Crystal & Space group & System & Theory & Atomic volume [Å3/atom] \\
\hline
Al7Cu & C2/m & (001) in-plane biaxial strain of -2.4% & DFT-r2SCAN & 15 \\
AlGa2N3 & Immm & - & SevenNet-l3i5+D3(BJ) (machine-learned potential) & 9 \\